Computed values

DFT (r2SCAN) predicts that Mg2Cd3Se5 (I-4m2) (-0.5% biaxial strain in the (001) plane) has a calculated band gap of 1.8 eV. SG4 gives NiTeSe (Pmn21) (on the lattice of PdTeSe) a calculated band gap of 0.0 eV. evGW@r²SCAN predicts that ordered Mg0.5Zn0.5S0.25Te0.75 (Pmm2) has a calculated band gap of 2.8 eV. hybrid DFT (HSE06) gives ordered AlSi0.25Ge0.75P (Cm) (ε_biax = -1% in the (001) plane) a calculated band gap of 1.3 eV. When unstrained SnS2 (P-3m1) is measured, the band gap is 2.2 eV (298 K, direct). hybrid DFT (HSE06) predicts that SnS2 (Fd-3m) (-3.6% axial strain in the [001] direction) has a calculated band gap of 2.0 eV. r²SCAN+D3(BJ) predicts that ordered HfSe1.5Te0.5 (P3m1) (-1.5% axial strain in the [1-100] direction) has a calculated band gap of 0.0 eV. r²SCANh gives ordered Zr0.5Ti0.5SiO4 (C222) a calculated band gap of 3.6 eV. WC predicts that sinoite (Si2N2O) has a calculated band gap of 5.2 eV.